First-principles data

GGA-PBE predicts that Zn<sub>9</sub>Hg<sub>2</sub>Fe<sub>2</sub> (I-43m) has a highest spin moment of any atom of 2.180 Bohr magnetons.
GGA-PBEsol gives Zr<sub>2</sub>PbBaO<sub>6</sub> (Amm2) (+4.5% biaxial strain in the (001) plane) (remark: doubtful) a m<sub>h</sub>* (harmonic average over directions) of 1.436 m_e.
LDA predicts that Ga<sub>5</sub>InN<sub>6</sub> (Cm) has a theoretical minimum vertical band gap of 1.270 eV.
SevenNet-0 (machine-learned potential) gives InSc<sub>4</sub>YN<sub>6</sub> (C2/m) (+1.6% biaxial strain in the (001) plane) an energy difference ΔE with respect to the unstrained lattice of 6.977 meV per atom and an average in-plane normal stress (+ tensile, − compressive) of 5.605 GPa.
GGA-PBEsol predicts that Bi<sub>2</sub>Pt<sub>2</sub>ZrSr (R3m) (+1.5% biaxial strain in the (0001) plane) has a theoretical E<sub>g</sub> of 0.0 eV.
GGA-PBEsol predicts that Ru2B3 (P63/mmc) (+1% biaxial strain in the (0001) plane, other dimensions held) has a DOS near E<sub>F</sub> (about ±0.2 eV) of 0.207 states/eV per atom, an energy difference ΔE with respect to the unstrained lattice of 4.028 meV per atom and an average in-plane normal stress (+ tensile, − compressive) of 6.695 GPa.
PET-MAD-S 1.6 (machine-learned potential) gives HfWO5 (Pmn21) a lowest ω<sub>opt</sub>(Γ) (< 0 if imaginary) of -50.53 cm^-1.
LDA gives FeSi-type CoSi (-4.5% biaxial strain in the (001) plane) an energy difference ΔE with respect to the unstrained lattice of 68.40 meV per atom and an average in-plane normal stress (+ tensile, − compressive) of -24.89 GPa.